{"compound": "InGaSSe", "space_group": "P3m1", "method": "PBE+D3(BJ)", "harmonic mean of the directional hole effective masses [m_0]": 0.247}
{"compound": "Cd5S3Se2", "space_group": "R3m", "system": "In substituting for Cd (site 1 of 5), 20% In", "method": "GGA-PBEsol", "cell length a [Å]": 4.260, "length of lattice vector c [Å]": 51.63, "mean dopant-site bond length (CN = 4) [Å]": 2.631, "relative change in mean atomic volume [%]": 3.508}
{"compound": "(0001)-oriented α-quartz germania surface", "system": "17.1 Å slab", "method": "GGA-PBEsol", "γ_surf [J/m2]": 0.65}
{"compound": "(11-20)-oriented Pb4SnSeTe4 surface", "space_group": "R3m", "system": "6.8 Å slab", "method": "GGA-PBEsol", "γ_surf [J/m2]": 0.45}
{"compound": "LaBi2GaBr3", "space_group": "P4/mmm", "method": "PET-OMAD-S (machine-learned potential)", "highest zone-center phonon frequency of the computed cell [cm-1]": 150.4}
{"compound": "(100)-oriented WMoGe2Si2 surface", "space_group": "C2/m", "system": "4.0 Å slab", "method": "PET-OMat-S (machine-learned potential)", "γ_surf [J/m2]": 1.59}
{"compound": "Al2TaNbO8", "space_group": "Cm", "method": "GGA-PBE", "average distance from Ta to its 6 nearest neighbors [Å]": 2.026, "average distance from Nb to its 6 nearest neighbors [Å]": 2.030}
{"compound": "SrIn2Al2", "space_group": "Imm2", "method": "PET-OMat-S (machine-learned potential)", "atomic volume [Å³/atom]": 26.0}